DFT results

At the HSE06 ΔSCF level, an Al atom (bonded to 4 O at 1.75 to 1.80 Å; 1.6 Å from the defect's centre; 0.9 Å into the amorphous Al2O3 from the interface) at an O vacancy (charge +2; 1.0 Å into the amorphous Al2O3 from the interface) in a stack of a-HfO2/a-Al2O3 stack (remark: atoms' shifts narrowly missed their lab check; one small model of the interface; includes a wider rearrangement of the stack; the frozen core made Al's shifts 12% off in test molecules) shows an Al 2p binding energy shift with respect to the same atom without the defect of 0.73 eV. At the LAK ΔSCF on r²SCAN geometries level, an Al atom (bonded to 5 O at 1.78 to 2.09 Å; 2.1 Å from the defect's centre; 3.8 Å into the amorphous Al2O3 from the electrode's outer plane) at interstitial H (2.5 Å into the amorphous Al2O3 from the electrode's outer plane) in a stack of TiN(001)/a-Al2O3/TiN(001) stack with 5.2 extra O atoms per nm² (remark: atoms' shifts narrowly missed their lab check; one small model of the interface; the stack has a lower, rebuilt form; the shift's zero is unsure by a few tenths of an eV; the frozen core made Al's shifts 12% off in test molecules) shows an Al 2p core-level shift relative to the mean binding energy 3 to 5.5 Å from the metal in defect-free amorphous Al2O3 of 0.30 eV. According to PBEsol ΔSCF on r²SCAN geometries, an Al atom (bonded to 4 O at 1.75 to 1.81 Å; 5.4 Å into the amorphous Al2O3 from the electrode's outer plane) in a stack of Pt(111)/amorphous Al2O3/Pt(111) stack (remark: atoms' shifts narrowly missed their lab check; one small model of the interface; the shift's zero is unsure by a few tenths of an eV; the frozen core made Al's shifts 12% off in test molecules) has a core-level shift (CLS) of Al 2p from its mean binding energy in amorphous Al2O3 between 3 and 5.5 Å from the metal of 0.46 eV, an initial-state Al 2p CLS relative to the average line 3 to 5.5 Å into the amorphous Al2O3 from the metal of 0.12 eV and a final-state part of the Al 2p CLS (vs. a-Al2O3 mean, 3–5.5 Å from the metal) of 0.34 eV. According to PBEsol ΔSCF on r²SCAN geometries, a defect pair of the O self-interstitial and H in an interstitial position (O_i–H_i) in sapphire (Al2O3) (charge +1, atom: Al with 6 O at 1.76 to 2.29 Å, 2.1 Å from the defect) (remark: such values missed their lab check, which had only other elements) has an Al 2p core-level shift (CLS) referenced to the ideal bulk crystal of 0.67 eV. At the PBEsol ΔSCF on HSE06 geometries level, an Al atom (bonded to 5 O at 1.75 to 2.15 Å and 1 Cl at 2.26 Å; bonded to the added Cl; 2.9 Å into the amorphous Al2O3 from the interface) at an O vacancy with added Cl (charge +1; 5.2 Å into the amorphous Al2O3 from the interface) in a stack of a-Al2O3/a-InGaZnO4 stack (remark: atoms' shifts narrowly missed their lab check; one small model of the interface; the frozen core made Al's shifts 12% off in test molecules) shows an Al 2p binding energy shift with respect to the same atom without the defect of 0.57 eV, an Al 2p initial-state shift referenced to the same atom without the defect of 0.74 eV and an Al 2p ΔBE, final-state part (with defect minus without, same atom) of -0.17 eV. According to HSE06 ΔSCF, an Al atom (bonded to 4 O at 1.78 to 2.12 Å; 1.7 Å from the defect's centre; 2.0 Å into the amorphous Al2O3 from the interface) at an O vacancy (charge 0; 3.3 Å into the amorphous Al2O3 from the interface) in a stack of Al2O3 on cation-terminated In0.5Ga0.5As(001) (remark: atoms' shifts narrowly missed their lab check; one small model of the interface; the alloy is an ordered stand-in; the frozen core made Al's shifts 12% off in test molecules) has an Al 2p binding energy shift with respect to the same atom without the defect of -0.22 eV. At the LAK ΔSCF on r²SCAN geometries level, an Al atom (bonded to 12 Ti at 2.82 to 3.06 Å; 4.1 Å into the electrode from the electrode's outer plane) in a stack of monoclinic HfO2(001) between Ti3AlC(001) electrodes (remark: atoms' shifts narrowly missed their lab check; one small model of the interface; the stack's own moments are left out; the frozen core made Al's shifts 12% off in test molecules) shows an Al 2p BE shift vs. the electrode-interior average of 0.07 eV. At the PBEsol ΔSCF on HSE06 geometries level, an Al atom (bonded to 4 O at 1.74 to 1.85 Å; 2.1 Å from the defect's centre; 4.1 Å into the amorphous Al2O3 from the interface at the Ga face (0001) of GaN) at an O vacancy (charge +2; 3.6 Å into the amorphous Al2O3 from the interface at the Ga face (0001) of GaN) in a stack of Al2O3/GaN(0001) interface (remark: atoms' shifts narrowly missed their lab check; one small model of the interface; the glass has partly ordered; includes a wider rearrangement of the stack; the frozen core made Al's shifts 12% off in test molecules) shows an Al 2p binding energy shift with respect to the same atom without the defect of 1.17 eV, an Al 2p initial-state shift referenced to the same atom without the defect of 1.18 eV and an Al 2p ΔBE, final-state part (with defect minus without, same atom) of -0.01 eV. At the HSE06 ΔSCF level, an Al atom (bonded to 3 O at 1.71 to 2.20 Å and 1 N at 1.90 Å; 2.5 Å from the defect's centre; 1.0 Å into the amorphous Al2O3 from the interface at the N face (000-1) of Al0.25Ga0.75N) at an O vacancy (charge +2; 1.1 Å into the amorphous Al2O3 from the interface at the N face (000-1) of Al0.25Ga0.75N) in a stack of Al2O3/Al0.25Ga0.75N(0001) interface (remark: atoms' shifts narrowly missed their lab check; one small model of the interface; the glass has partly ordered; includes a wider rearrangement of the stack; the frozen core made Al's shifts 12% off in test molecules; includes this model's interface dipole; not converged with the cell's size) shows an Al 2p XPS peak shift towards higher binding energy from the mean peak position inside defect-free Al0.25Ga0.75N of 2.66 eV. At the HSE06 ΔSCF level, an Al atom (bonded to 5 O at 1.79 to 2.04 Å; 1.9 Å into the amorphous Al2O3 from the interface) in a stack of Si(001) with an overlayer of Al2O3 (remark: atoms' shifts narrowly missed their lab check; one small model of the interface; the frozen core made Al's shifts 12% off in test molecules) shows an Al 2p chemical shift from the average binding energy in the bulk-like region of the amorphous Al2O3 of 1.06 eV. At the r²SCAN ΔSCF on HSE06 geometries level, an Al atom (bonded to 4 As at 2.45 Å; 0.7 Å into the Al0.25Ga0.75As from the interface) in a stack of pseudomorphic Al0.25Ga0.75As on GaAs(001) (remark: atoms' shifts narrowly missed their lab check; one small model of the interface; the alloy is an ordered stand-in; the frozen core made Al's shifts 12% off in test molecules) shows an Al 2p XPS peak shift toward higher binding energy from the average position inside the Al0.25Ga0.75As of -0.01 eV. At the PBEsol ΔSCF on r²SCAN geometries level, the N self-interstitial (N_i) in AlN (charge +3, atom: Al with 5 N at 1.84 to 2.32 Å and 3 Al at 2.59 to 2.60 Å, 2.3 Å from the defect) (remark: such values missed their lab check, which had only other elements) shows an Al 2p core-level shift (CLS) referenced to the ideal bulk crystal of 1.69 eV. According to r²SCAN ΔSCF on HSE06 geometries, an Al atom (bonded to 3 O at 1.73 to 1.88 Å; 1.6 Å from the defect's centre; 1.1 Å into the amorphous Al2O3 from the interface) at an O vacancy (charge 0; 1.2 Å into the amorphous Al2O3 from the interface) in a stack of a-Al2O3/a-SiO2 stack (remark: atoms' shifts narrowly missed their lab check; one small model of the interface; the frozen core made Al's shifts 12% off in test molecules) has an Al 2p binding energy shift relative to the average inside the defect-free amorphous Al2O3 of -1.02 eV. At the HSE06 ΔSCF level, an Al atom (bonded to 4 O at 1.77 to 1.89 Å; 1.5 Å into the amorphous Al2O3 from the interface at the C face (000-1) of 4H-SiC) in a stack of Al2O3 on a 4H-SiC(0001) substrate (remark: atoms' shifts narrowly missed their lab check; one small model of the interface; the frozen core made Al's shifts 12% off in test molecules) shows an Al 2p chemical shift from the average binding energy in the bulk-like region of the amorphous Al2O3 of 1.04 eV. According to HSE06 ΔSCF on r²SCAN geometries, a defect pair of a Li substitutional on Zn and an Al substitutional on Ga (LiZn–AlGa) in InGaZnO4 [P2/m] (Ga and Zn ordered in rows, charge -1, atom: Al with 5 O at 1.80 to 1.98 Å, part of the defect) (remark: such values missed their lab check, which had only other elements) has an Al 2p XPS chemical shift vs. Al on the Ga site (q = 0) of -0.49 eV. According to r²SCAN ΔSCF, a defect pair of Na in an interstitial position and Al at a substitutional site (Na_i–Al_Si) in Si (charge 0, atom: Al with 4 Si at 2.36 to 2.51 Å and 1 Na at 2.53 Å, part of the defect) (remark: such values missed their lab check, which had only other elements; one k-point can split like atoms by about 0.3 eV) has an Al 2p XPS chemical shift vs. Al on the Si site (q = -1) of 0.62 eV, an initial-state Al 2p binding-energy shift with respect to the Al_Si defect with charge -1 of 0.64 eV and a final-state contribution to the Al 2p core-level shift relative to Al on the Si site in charge state -1 of -0.02 eV.